Crystal	Space group	System	Theory	Remark	Result	experiment
HfZrCu2Si4	P4mm	Ga substitutional on Si (GaSi) (site 1 of 3), on 1 of 16 sublattice sites	DFT-PBE	doubtful	N(E) within ~0.4 eV of EF 0.388 states/eV per atom	-
wurtzite CdSe(11-20) surface	P63mc	film thickness 10.8 Å	HSE06@PBE	-	ionization potential (IP) 6.3 eV	CdSe (P63mc): ionisation energy 6.65 eV